DFT results

Within LDA, a 2D sheet of ZrSSe (Pmn21, #31) (N = 3 layers) is found to have an average electron effective mass of 0.67 m_e.
A sheet of YSI (Pmmn) (1 layer) was studied in r2SCAN+D3(BJ)-ATM+SOC (remark: doubtful), where its average electron effective mass equals 0.59 m_e.
Within HSE06, NaIBr2 (P63/mmc) is found to have an average electron effective mass of 0.43 m_e.
Within r2SCAN, GaAl2B2P4N (Imm2, #44) is found to have an average electron effective mass of 0.33 m_e.
Al2Se3 (Cm, #8) was studied in HLE16, where its average electron effective mass equals 0.34 m_e.
A 2D sheet of InSiTe3 (P-31m, #162) (N = 2 layers) was studied in r2SCAN+D3(BJ), where its average electron effective mass equals 0.29 m_e.
Within HISS, PbGe2Br6 (C2/m, #12) is found to have an average electron effective mass of 0.41 m_e.
LaFAt2 (R3m, #160) was studied in LDA (remark: doubtful), where its average electron effective mass equals 0.51 m_e.
Sb2H8IBr (P4mm, #99) was studied in vdW-DF3-opt2 (remark: doubtful), where its average electron effective mass equals 0.46 m_e.
Mg4HgSeTe4 (I-4, #82) was studied in TASK, where its average electron effective mass equals 1.42 m_e.
Within PBEsol, Cd3Zn2Te3Se2 (Cm, #8) is found to have an average electron effective mass of 0.06 m_e.
Within rVV10, Ge4SSe3 (P21/m, #11) (remark: doubtful) is found to have an average electron effective mass of 0.28 m_e.
Within BEEF-vdW, LiAgSc2Se4 (I-4, #82) is found to have an average electron effective mass of 1.34 m_e.
Sn3Sb6Te11Se (Cm, #8) was studied in LDA (remark: doubtful: the gap is so narrow that the bands may be inverted), where its average electron effective mass equals 0.13 m_e.
Fr3IrF6 (Fm-3m, #225) was studied in r2SCAN, where its average electron effective mass equals 0.38 m_e.
Within LDA, a sheet of Hf2Zr2SnS10 (C2/m) (2 layers) is found to have an average electron effective mass of 0.41 m_e.
Within HISS, BaIrSbO6 (P312, #149) is found to have an average electron effective mass of 2.12 m_e.
InGa4As5 (Cm, #8) was studied in r2SCAN, where its average electron effective mass equals 0.04 m_e.
W2MoS4Te2 (Cm, #8) was studied in r2SCAN+D3(BJ), where its average electron effective mass equals 0.66 m_e.
GaAl4P2As3 (I-4m2, #119) was studied in r2SCAN (remark: doubtful), where its average electron effective mass equals 0.34 m_e.
BiSO (I4/mmm, #139) was studied in HSEsol+SOC, where its average electron effective mass equals 0.35 m_e.
BaAuBiSe3 (P21/m) was studied in HSE06, where its average electron effective mass equals 0.29 m_e.
Within HSEsol+SOC, Ba3RaTe4 (Pm-3m, #221) is found to have an average electron effective mass of 0.36 m_e.
Within r2SCAN, Mg3Cd3SSe5 (Cm, #8) is found to have an average electron effective mass of 0.19 m_e.